| Crystal | Symmetry | Theory | Bulk elastic modulus [GPa] |
|---|---|---|---|
| Al2 Ge2 Y3 | #71 | r2SCAN meta-GGA | 80 |
| wurtsalt ZnZrN2 | - | r2SCAN meta-GGA | 193 |
| Ga1 Ru5 Zr4 | #123 | r2SCAN meta-GGA | 196 |
| Th2N2Te | I4/mmm | r2SCAN meta-GGA | 84 |
| Au1 Cu1 Rb2 S2 | #12 | r2SCAN+rVV10 | 21 |
| LaYMn2Si2C | Cm | r2SCAN meta-GGA | 91 |
| S2 Sn1 Sr1 | #14 | r2SCAN+rVV10 | 38 |
| Y2InTe4 | Fd-3m | r2SCAN+rVV10 | 38 |